Calculated properties

## rhombohedral Ga3O7As (space group #160)
r2SCAN+rVV10 results
cell volume per atom: 11 Å³ per atom

## hexagonal ZrN (space group #194), (10-10) surface plane
r2SCAN meta-GGA results
surface energy σ: 2.1 J/m2

## orthorhombic PbAgSbTe3 (space group #44)
HSE06 with spin-orbit coupling results
theoretical band gap E_g: 0.0 eV

## orthorhombic Ba3Li4As4 (space group #71)
r2SCAN+rVV10 results
E_form: -1.1 eV per atom

## orthorhombic RuGd3O7 (space group #36)
r2SCAN meta-GGA results
theoretical band gap E_g: 0.9 eV

## chalcopyrite ZnSiAs2 (space group #122)
HSE06+D3 results
E_form: -0.2 eV per atom
experimental value: formation enthalpy -92.9 kJ/mol

## tetragonal Ga5Ag3La2 (space group #115)
DFT (PBEsol) results
net magnetic moment μ: 0.0 Bohr magnetons per atom

## orthorhombic TiHfN (space group #65), (100) surface plane
r2SCAN meta-GGA results
remark: on (100)
r2SCAN activation energy for CO2 dissociation from the gas phase: 0.00 eV

## Ti3TaC4 (space group Pm-3m), (100) surface
the study of adsorption in HSE06 (starting from r2SCAN's structures) results
HSE06 ΔE_ads(H): -0.33 eV
HSE06 ΔE_ads(N): 0.17 eV
difference in adsorption energies (H minus N) at the HSE06 level: -0.494 eV

## monoclinic Ge2SiAs3 (space group #12), (20-1) surface plane
r2SCAN+rVV10 results
surface energy σ: 0.2 J/m2

## ν-DyBO3 (space group P-1), interstitial Cl
r2SCAN, against HSE06's band edges results
remark: 4f levels left out
depth of the donor charge transition level from the CBM: 5.13 eV
acceptor ionisation energy (E_A − E_V): 2.14 eV
min(E_T − E_V, E_C − E_T) for the deepest defect level: 2.14 eV

## ZrCoGe3 (space group Pbcm)
r2SCAN meta-GGA results
specific surface energy of the easiest face in its most favourable termination: 1.20 J/m2
work function of the most stable termination of the lowest-energy surface: 4.56 eV